| formula | symmetry | system | method | remark | net magnetic moment of the defect with charge +1 [μ_B] |
|---|---|---|---|---|---|
| Hf1 O2 | Pca21 | Al substitutional on Hf (Al_Hf) | hybrid DFT (HSE06) | the host may rearrange around Al_Hf(+1) | 2 |